non-crystalline In-Ga oxide of metal composition In:Ga = 3:1, In atom (bonded to 5 O; to 6 O without the defect; 2.51 Å from the defect) at an O vacancy (charge +2; the missing O was bonded to 2 In and 2 Ga; nearest metals In at 2.2 Å, Ga at 2.4 Å, In at 2.5 Å, Ga at 2.6 Å and Ga at 3.4 Å) by HSE06 on r2SCAN geometries (remark: such values missed their lab check, which had only other elements; a learned potential made the glass; includes a lasting rearrangement of the glass) -> ¹¹⁵In quadrupolar coupling constant C_Q 317 MHz
molybdenum cluster (n = 6) on a bare GaN(101̄0) substrate, lowest form found, unreacted with the surface by r2SCAN+rVV10 (remark: this method missed its lab check; a larger cell may hold a lower, longer shape; rests on an intact structure that is metastable against reacting with the surface; the flat form isn't level) -> binding energy relative to separate adsorbed clusters of 4 and 2 atoms (positive if bound) 2.14 eV, binding energy relative to separate adsorbed clusters of 3 and 3 atoms (positive if bound) 2.91 eV